Simulation summary

LaY$_5$Bi$_6$ (C2/m, no. 12); DFT (r2SCAN); shortest distance from Y to its first shell of neighbours 3.132 Å; longest distance from Y to its first shell of neighbours 3.195 Å